First-principles data

Sc4SnSe3 in Cmmm, on the lattice of Sc4GeSe3 / optB88-vdW / density of states within about 0.2 eV of the Fermi energy 0.465 states/eV per atom
La2InTe in R-3m / WC / density of states within about 0.2 eV of the Fermi energy 0.608 states/eV per atom / mean Fermi velocity ⟨v_F⟩ 3.809 10⁵ m/s
Cu3Ag2Sn in #38, +1.2% uniaxial strain along [100] / PBEsol / density of states within about 0.2 eV of the Fermi energy 0.296 states/eV per atom / strain energy 0.508 meV atom⁻¹ / uniaxial stress σ (positive in tension) 0.826 GPa
AlGaTe2 in #129, -1% biaxial strain in the (001) plane / HSE06 (remark: doubtful: the k-mesh, or the interpolation on it, may be too coarse) / density of states within about 0.2 eV of the Fermi energy 0.380 states/eV per atom
TiMnTe4 in C2/m / rev-vdW-DF2 / density of states within about 0.2 eV of the Fermi energy 0.634 states/eV per atom / spin polarization P close to the Fermi level 3.61 % / largest local spin magnetic moment μ_spin 2.921 Bohr magnetons
Ti5In4 in #139, +2.25% shear strain between [100] and [001] / vdW-DF-C09 / density of states within about 0.2 eV of the Fermi energy 0.771 states/eV per atom
Sr2RhZn in #38 / TM / density of states within about 0.2 eV of the Fermi energy 0.545 states/eV per atom / mean Fermi velocity ⟨v_F⟩ 4.043 10⁵ m/s
HfTi2Cr2N5 in #160, +2.4% biaxial strain in the (0001) plane, other dimensions held / LDA / density of states within about 0.2 eV of the Fermi energy 0.406 states/eV per atom / spin polarization P close to the Fermi level 9.01 % / largest local spin magnetic moment μ_spin 2.556 Bohr magnetons
Y2CoWO6 in R-3, spins ferromagnetic / LDA / density of states within about 0.2 eV of the Fermi energy 0.428 states/eV per atom / spin polarization P close to the Fermi level 2.91 % / largest local spin magnetic moment μ_spin 1.950 Bohr magnetons
CdHg2Te3 in F222 / PBEsol / density of states within about 0.2 eV of the Fermi energy 0.373 states/eV per atom
Sr2RhCdN in #123, +1% uniaxial strain along [001] / MN15-L / density of states within about 0.2 eV of the Fermi energy 0.418 states/eV per atom
Ca2NdRuO6 in #225 / r2SCAN (remark: doubtful: the cell isn't fully relaxed) / density of states within about 0.2 eV of the Fermi energy 0.895 states/eV per atom / spin polarization P close to the Fermi level 20.20 % / largest local spin magnetic moment μ_spin 2.357 Bohr magnetons